First-principles data

adlayer of atomic Si on Si-terminated PtSi(011) (axes b < a < c), 1.58 nm² cell; rev-vdW-DF2; eΦ at an adsorbate coverage of 15.8 per nm² 4.58 eV; Δq$_{Bader}$ per adsorbate (mean, negative for electron gain) at 15.8 nm⁻² 0.13 e
In-Ga-Zn oxide (amorphous, 2:1:2 metal atomic ratio), O atom (bonded to 1 In, 1 Ga and 2 Zn at 1.95 to 2.18 Å), defect-free, quenched sample 2; r2SCAN with semicore states (remark: such values missed their lab check; a learned potential made the glass); nuclear quadrupole coupling constant C_Q of ¹⁷O -2.74 MHz
the gas-phase dissociative ionization e⁻ + TaClBr2 → TaBr2 + Cl⁺ + 2 e⁻; CCSD(T)//ωB97X-D3(BJ) (remark: not checked against measurements; a ground state's spin is unsure); minimum energy thermochemically required for the reaction at 0 K 17.57 eV
C49 TiSi2 (Cmcm); DFT-PBEsol (remark: not checked against measurements); Sharvin conductance per unit area through the (001) plane 0.402 ×10¹⁵ S/m²; Sharvin conductance per unit area through the (100) plane 0.397 ×10¹⁵ S/m²; Sharvin conductance per unit area through the (010) plane 0.233 ×10¹⁵ S/m²; Sharvin conductance per unit area through the (110) plane 0.390 ×10¹⁵ S/m²; Sharvin conductance per unit area through the (101) plane 0.406 ×10¹⁵ S/m²; Sharvin conductance per unit area through the (011) plane 0.394 ×10¹⁵ S/m²
In-Ga-Zn oxide (amorphous, 3:1:2 metal atomic ratio), O atom (bonded to 1 In, 1 Ga and 2 Zn; 3.01 Å from the defect) at an O vacancy holding one H (charge -1; as H on metal; the missing O was bonded to 2 In and 2 Zn; nearest metals In at 1.3 Å, In at 1.7 Å, In at 2.8 Å, Zn at 3.8 Å and Ga at 3.8 Å); HSE06 on r2SCAN geometries (remark: such values missed their lab check; a learned potential made the glass; metals trap two of the electrons, and in HSE06 such forms are almost never as stable as charge +1); nuclear quadrupole coupling constant C_Q of ¹⁷O -2.87 MHz
bare β-Si3N4(0001), Zr atom (bonded to 4 Cl, and to 3 N of the surface) of intact adsorbed ZrCl4, coverage 0.67 per nm²; r2SCAN ΔSCF on r2SCAN+rVV10 geometries (remark: its lab check passed, but had no case like this; the surface is metastable, as it has a lower form; its calibration, in a metal, may not carry over; less sure, as electrons probably drifted into a level that the hole pulls down; less sure for a transition metal in a compound); E$_B$(Zr 3d5/2) (adsorbate-free surface E$_{vac}$ = 0, calibrated to one experimental line) 187.57 eV
wurtzite AlN alloyed with Gd at 4.17% of the cation sites, stress-free, one quasi-random Al46Gd2N48 cell, lowest unconstrained path found for polarization reversal in 48 formula units; DFT-PBEsol (remark: not checked against measurements); ΔE$_{sw}$ (switching barrier) 81.8 meV per formula unit
the reaction cyclo[CH2CH2CH2CH2CH2CH2CH2CH]* → cyclo[CH2CH2CH2CH2CH2CH2CHCH]* + H* on Si-terminated IrSi(011) (axes b < a < c); harmonic transition-state theory on optB88-vdW//rev-vdW-DF2 (remark: the same calculation in rev-vdW-DF2 missed its lab check on barriers); log10(k$_1$/s⁻¹), forward step, T = 200 °C 3.7; log10(k$_1$/s⁻¹), forward step, T = 300 °C 5.4; log10(k$_1$/s⁻¹), forward step, T = 400 °C 6.5; log10(k$_{rev}$/s⁻¹) at 300 °C, per site at unit coverages 7.9
gas-phase reaction Si(OEt)4 → SiH(OEt)3 + MeCHO; transition-state theory on r2SCAN-D4//PBE0-D3(BJ) (remark: not checked against measurements); log10 k∞ (s⁻¹) at 200 °C -18.3; log10 k∞ (s⁻¹) at 300 °C -12.7; log10 k∞ (s⁻¹) at 400 °C -8.8
transfer of the cyclic CCHCHCHCH ligand from adsorbed Ir(cyclo[CCHCHCHCH])(CH$_2$CHCHCH$_2$) to the Ir(211) surface, giving Ir(CH$_2$CHCHCH$_2$)* and cyclo[CCHCHCHCH]*; rev-vdW-DF2 (remark: this method missed its lab check); forward barrier E$_a$,fwd, referenced to the adsorbed reactant 1.44 eV
MoSi$_2$ (#139), freestanding 0.59 nm (101) film, 6 atomic layers, both faces Si-terminated and cut 0.99 Å above the next Mo layer, with 7.4 O atoms/nm² adsorbed in an ordered layer on the top face, 300 K, current along [1-1-1]; RPBE on rescaled r2SCAN geometries (remark: not checked against measurements); ballistic conductance per unit width 3.25 G₀/nm; Sharvin conductance per unit area 0.421 ×10¹⁵ S/m²; specific ballistic conductance (G/A) divided by its bulk value 2.90; conductivity relative to bulk at the same constant relaxation time 0.928; G$_{bal}$/G$_{bal}$,clean along the same crystal direction 0.708
the gas-phase ligand exchange TiF4 + BCl3 → TiClF3 + BCl2F; ωB97M-V//ωB97X-D3(BJ) (remark: not checked against measurements; part of the path wasn't followed, so the barrier may be higher); relative enthalpy ΔH of the singlet TS at 298 K (separated reactants as zero) 13.6 kJ/mol